Simulation summary

We ran r2SCAN on Eu2SiO3Cl2 (I4/m) and found that its average vibrational frequency of the europium atoms is 93 1/cm, its average vibrational frequency of the silicon atoms is 589 1/cm, its average vibrational frequency of the oxygen atoms is 479 1/cm and its average vibrational frequency of the chlorine atoms is 146 1/cm.
When germanium antimonide (GeSb) (C2/m) (absolute temperature 600 K) is calculated with r2SCAN+rVV10, the cubic anharmonicity of the forces at classical thermal amplitudes as a percentage of the harmonic term is 23, the percentage contribution of four-phonon processes to the scattering of heat-carrying phonons is 13 and the tunnelling contribution as a percentage of thermal conductivity is 2.
When C10H12O14Y2 (P-1) is calculated with r2SCAN and r2SCAN+rVV10, the high-frequency relative permittivity is 2.67, the ε_ionic is 2.81, the refractive index (RI) is 1.63, the birefringence magnitude is 0.085, the sub-gap reflectivity R is 0.058 and the clamped-ion polarisability is 30.9 Å³ per formula unit.
We ran r2SCAN and HSE06 on Ag3Zr2F14 (P-1) and found that its band center of the strongest IR absorption is 530 1/cm, its integrated molar absorption coefficient of the strongest IR band is 1059 km/mol, its summed IR intensity ΣI_IR is 8078 km/mol and its maximum polar LO phonon wavenumber is 663 1/cm.